First-principles data

Crystal & System & Functional & Remark & Relaxed retained-Br depth below the host's top atom, negative above it [Å] & Number of slab bonds broken and not re-formed between the remaining atoms after relaxation \\
\hline
clean monoclinic HfO2(-111) surface & one impact of a neutral 25 eV Br atom, incident along the normal, on a line that passes 0.80 Å from O 1.2 Å below the top and 1.59 Å from Hf 1.2 Å below the top, slab at 0 K & r2SCAN molecular dynamics & not checked against measurements; one trajectory, not a mean & -1.2 & 0.00 \\